DFT results

Task: estimate the r2SCAN result for Sc2Zn2Si (C2/m).
Answer: average DOS within approximately ±0.4 eV of the Fermi level 0.598 states/eV per atom

Q: What does r2SCAN give for a neutral missing germanium atom in Co3Ga3Ge (R-3m) (28-atom cell)?
A: The average DOS within approximately ±0.4 eV of the Fermi level is 0.423 states/eV per atom, the spin polarization around the Fermi energy is 14.66 %, the net spin magnetization integrated over the cell is 5.241 μB and the largest local magnetic moment (spin contribution) is 0.507 μB.